With r2SCAN meta-GGA, we obtain for ZnPt2Li(110) [Fm-3m, #225] a work function of 4.45 eV. Calculations on ThCu2K2S4 [C2/m, #12] with r2SCAN meta-GGA yield an electronic permittivity by r2SCAN of 5.33. Calculations on ThTeS [Pnma, #62] (carriers: electrons) with HSE06 hybrid DFT yield an electron mass in HSE06, in the lightest direction of 0.56 mₑ, an electron mass in HSE06, in the heaviest direction of 0.71 mₑ, an assured density-of-states mass of the electrons in HSE06 of 0.74 mₑ, a complexity factor of the electrons in HSE06 of 1.3, an assured complexity factor of the electrons in HSE06 of 1.3 and a least vertical distance from the electrons' band to the next, near its edge, in HSE06 of 0.76 eV. Calculations on Ta14W6AsS39 [Pm] with r²SCAN+rVV10 yield a volume of 19.1 Å³ per atom. Calculations on AlGa2Se2S2(010) [Pnnm, #58] with band alignment in G0W0 (on r²SCAN's bands) yield an ionisation energy by G0W0 at the most stable face of 7.46 eV and an electron affinity by G0W0 of 4.50 eV. With HSE06 hybrid DFT, we obtain for InMg2NaTe4 [I-42m, #121] a calculated least direct gap of 2.67 eV and a calculated band gap with spin-orbit coupling of 2.40 eV. With r²SCAN+rVV10, we obtain for AlGa2As3 [I-4m2, #119] a calculated least direct gap of 1.43 eV. Calculations on TiZn4Mg11S16 [Fmm2, #42] with r2SCAN meta-GGA yield a shear modulus of 53 GPa and a Young's modulus of 130 GPa. Calculations on TlGaTe2 [C2] with r2SCAN meta-GGA yield a formation energy of -0.44 eV per atom. Calculations on AlPS4 [P-42c, #112] with r²SCAN+rVV10 yield a bulk modulus of 20 GPa. Calculations on ordered Sn0.1Ge0.9 [P-1, #2] with r²SCAN+rVV10 yield a volume of 23.7 Å³ per atom. With r2SCAN meta-GGA, we obtain for Au2Ag3K [P6/mmm, #191] a shear modulus of 27 GPa and a Young's modulus of 72 GPa. With HSE06 hybrid DFT, we obtain for NbNa3S4 [P-421c, #114] a calculated band gap of 2.71 eV. Calculations on Ni2RhCu [P4/mmm] with r2SCAN meta-GGA yield a density of 10.07 g/cm³, an energy above competing phases of 41 meV/atom, a cohesive energy of 4.62 eV/atom and a states at Fermi level of 0.62 per eV per atom. With DFT (PBEsol), we obtain for PbIr8ThSr2Ge6Si2 [P4/mmm, #123] a net magnetic moment of 0.00 μB per atom. Calculations on CaSiP2 [I-42d, #122] with HSE06 hybrid DFT yield a calculated band gap of 2.06 eV. With DFT (PBEsol), we obtain for SrCoAl4 [Pmma] a shear modulus of 49 GPa and a Young's modulus of 118 GPa. With r2SCAN meta-GGA, we obtain for ScMnCo [P4122] a mean energy of a set of vacancies of 2.23 eV. With r2SCAN meta-GGA, we obtain for AlTeAt [Pnma, #62] a net magnetic moment of 0.00 μB per atom. Calculations on RhCoAs(210) [Pnma, #62] with r2SCAN meta-GGA yield an adsorption energy of O by r2SCAN of 0.36 eV, an adsorption energy of OH by r2SCAN of -0.24 eV and an adsorption energy of O less that of OH by r2SCAN of 0.59 eV. With r²SCAN+rVV10, we obtain for rhombohedral As2Te3 a net magnetic moment of 0.00 μB per atom. With derived from HSE06, and from the study of self-trapping (r²SCAN+rVV10, with the carrier's self-interaction removed), we obtain for CuLiCs3Cl5 [Pnma, #62] a calculated band gap less the depth of the self-trapped hole's level of 3.22 eV. Calculations on RbKHfO4 [P21/c, #14] with HSE06 hybrid DFT yield a calculated least direct gap of 5.46 eV and a calculated band gap with spin-orbit coupling of 5.44 eV. With r2SCAN meta-GGA, we obtain for an interstitial H atom (H_i) in V7TiC8 [Fm-3m, #225] a binding energy of one added H atom of -1.57 eV, a volume that one added H atom takes up of 3.6 Å³ and a change of the cell's net moment with one H atom added of 0.00 μB. Calculations on RuScBa3SbO4 [P4/nmm, #129] with r²SCAN+rVV10 yield a net magnetic moment of 0.00 μB per atom. With r²SCAN+rVV10, we obtain for Nb7GaS16 [P1, #1] (spin-unpolarized) a volume of 20.0 Å³ per atom. With r2SCAN meta-GGA, we obtain for Ga2ZnTi [P4/mmm, #123] a density of 7.05 g/cm³, an energy above competing phases of 5 meV/atom, a cohesive energy of 3.37 eV/atom and a states at Fermi level of 0.27 per eV per atom. Calculations on PtCs2Te2S [C2/m, #12] with r²SCAN+rVV10 yield a bulk modulus of 19 GPa. With r2SCAN meta-GGA, we obtain for Ni6GeP2(21-31) [P-62m, #189] (spin-unpolarized) a surface energy of 1.37 J/m². Calculations on Cu2NdSi2 [I4/mmm, #139] with r2SCAN meta-GGA yield a bulk modulus of 120 GPa. Calculations on CuK4Rb13C18O18N18 [P1, #1] with r2SCAN meta-GGA yield a formation energy of -1.07 eV per atom. Calculations on Ce3P4O16 [P1, #1] with r²SCAN+U yield a formation energy of -2.99 eV per atom.